First-principles data

[r2SCAN meta-GGA] GaN, sulfur on the nitrogen site adjacent to a nitrogen monovacancy, lowest-energy configuration for each charge state (remark: not checked against measurements): lowest principal value of the elastic dipole tensor for q = +1, EF = E_VBM (positive = expansive) = 9.5 eV, elastic dipole P_mid (intermediate eigenvalue, positive for outward expansion of the crystal), charge +1, EF = VBM = 12.0 eV, P1 in the +1 charge state for EF = Ev (elastic dipole principal values ordered P1 ≥ P2 ≥ P3, positive for dilatation of the crystal) = 19.6 eV